Compound, Method, E_t − E_v [eV]
"Ga21In15N36:C (thickness 1000 nm, background doping 7e16 cm⁻³)", "HSE06 with charge correction, band edges from PBE+U corrected to HSE06", 0.7837